Ga_Hf defect near the interface between amorphous HfO2 and the amorphous InGa3Zn2O8 beneath it, 5.8 Å into the amorphous HfO2 from interface 2, at a site bonded to 7 O by TASK (remark: one site in one model; one charge is only metastable; the glass itself may hold the carrier; includes a wider rearrangement of the stack; the same calculation in HSE06 missed its lab check) → ε(0/-1) − E_VBM, a-InGa3Zn2O8 -0.66 eV
the reaction Sc(Me-amd)Cp2* → Sc(CH3NC(CH3)NCH2)Cp2* + H* on Al/Sc-terminated Al3Sc(111) precovered with 10.3 Sc per nm², 2.03 nm² cell, Me-amd: N,N'-dimethylacetamidinate by harmonic transition-state theory on rev-vdW-DF2 (remark: this method missed its lab check on clean surfaces' barriers; may be too fast, as any rise to the separated fragments isn't counted; further bonds break past the saddle) → log10 γ at 300 °C, γ = reaction probability per gas-surface collision 0.0
slab of Si(111) whose top-layer atoms are each capped with one Br, etch step (*Si)3SiBr + HCl(g) → (*Si)2SiBrCl + *SiH (HCl breaking the Si-Si back bond), 1.15 nm² cell by r²SCAN+rVV10 (remark: this method missed its lab check on barriers) → activation energy Ea with respect to the adsorbed reactant state 3.73 eV, transition-state energy relative to the separated reactants 3.55 eV, backward barrier 1.53 eV, ΔE‡_overall (maximum of Ej − Ei with state j after state i) 3.73 eV
amorphous indium-zinc oxide (1:2 In:Zn), Zn atom (bonded to 4 O; 3.85 Å from the defect) at an O vacancy holding two H (charge 0; as two H on metals; the missing O was bonded to 2 In and 2 Zn; nearest metals Zn at 1.9 Å, In at 2.4 Å, Zn at 2.6 Å, In at 2.8 Å and Zn at 3.0 Å) by r2SCAN (remark: such values missed their lab check; a learned potential made the glass) → C_Q (e²qQ/h) of ⁶⁷Zn 27.7 MHz, electric field gradient asymmetry parameter 0.15
the aqueous cleavage of the Si-O bond of SiF3-OSi(OH)F2 (a cluster model of SiO2) by water (helped by H3PO4), 3 further explicit waters, etchant at 1 mol/L, an alternative to the lowest path found, associative path by LC-ωPBE-D3(BJ)/SMD//B3LYP-D4 (remark: this method missed its lab check; rough, as a constrained structure stands in for a saddle) → ΔG‡ at 25 °C (maximum rise in G from the reactants or any prior minimum) 52.6 kJ/mol
F/NH-terminated a-Si3N4 (4.3 F/nm², 4.3 NH/nm²), etch step (*N)3SiF + H(g) → (*N)2SiHF + *N• (H• breaking the Si-N back bond, from the Si side), at a site with one Si that starts bonded to F at 1.58, N at 1.73, N at 1.77 and N at 1.80 Å, whose 1.80 Å bond breaks, 1.16 nm² cell by HSE06-D3(BJ)//r²SCAN+rVV10 (remark: one patch of a glass that a learned potential made; one site of one small amorphous model; the surface is metastable, as it has a lower form) → calculated initial thin-slab band gap including surface states 4.96 eV, energy of the highest occupied state of the initial slab, referenced to vacuum -6.93 eV, slab conduction band minimum (CBM) including surface states, relative to vacuum, before reaction -1.96 eV, calculated thin-slab energy gap at the reaction saddle point, taking surface states into account 2.33 eV
gaseous Os3(CO)10H2, from the crystal with space group P-1, 2 formula units per primitive cell by rev-vdW-DF2 → permanent dipole moment 1.16 D, lowest harmonic frequency 34 cm^-1, mean bond length ⟨d(Os–C)⟩ 1.924 Å, mean Os-Os bond length 2.843 Å, average Os-Os separation across bridges 2.702 Å
CHF3 on fluorinated anatase-phase TiO2(101) with terminal and bridging F densities of 5.2 and 5.2 nm⁻², coverage 0.86 per nm², intact by r²SCAN+rVV10 → shortest nonbonded F···Ti distance between adsorbate F and surface Ti 3.62 Å, largest C-F bond length change, adsorbed minus free molecule 0.009 Å, largest C-H bond length change, adsorbed minus free molecule -0.001 Å